Simulation summary

r2SCAN run on AgBi4F13 [I-4] finished: distance to the next valence band = 0.00 eV
r2SCAN run on ordered Cd0.5Zn0.5O [Pc] finished: distance to the next valence band = 0.14 eV